{"compound": "In2AlAs3", "space_group": "I-4m2", "system": "(116) surface", "method": "r2SCAN", "ionization potential [eV]": 5.29}
{"compound": "Lu17PdAl6O36", "space_group": "P1", "method": "r2SCAN", "density [g/cm³]": 8.59, "energy above competing phases [meV/atom]": 57, "cohesive energy [eV/atom]": 6.91}
{"compound": "DyTaO4 (dysprosium orthotantalate)", "space_group": "C2/c", "system": "(010)-oriented surface", "method": "r2SCAN", "surface energy [J/m²]": 0.83}
{"compound": "(001) Hf3Mn2Ga6 surface", "space_group": "Pmmn", "method": "r2SCAN", "surface energy [J/m²]": 1.63}
{"compound": "Sr2YRuO6 (strontium yttrium ruthenate)", "space_group": "P2_1/c", "method": "r2SCAN", "elongation of the equilibrium shape": 1, "flatness of the equilibrium shape": 1.02, "share of the equilibrium shape on its main form of face [%]": 27, "mean surface energy of the equilibrium shape [J/m²]": 1.251, "formation energy of a 5 nm particle [eV per atom]": -2.595, "sphericity of the equilibrium shape": 0.93}
{"compound": "Ti6N", "space_group": "P-31c", "method": "r2SCAN", "formation energy [eV per atom]": -0.61}
{"compound": "TaNi5", "space_group": "Cmmm", "system": "(151) surface, no spin", "method": "r2SCAN", "work function [eV]": 4.73}
{"compound": "Na2NiH4", "space_group": "I4/mmm", "method": "r2SCAN", "volume [Å³ per atom]": 9.7}
{"compound": "NiGeF6", "space_group": "R-3", "method": "r2SCAN", "shear modulus [GPa]": 41, "Young's modulus [GPa]": 93}
{"compound": "LaPt5Ge3", "space_group": "Cmc21", "method": "PBEsol", "volume [Å³ per atom]": 18.1}
{"compound": "ScZrMnCo3", "space_group": "R3m", "method": "r2SCAN", "volume [Å³ per atom]": 14.2}
{"compound": "Na6MgO4", "space_group": "P63mc", "method": "HSE06", "theoretical band gap [eV]": 3.80}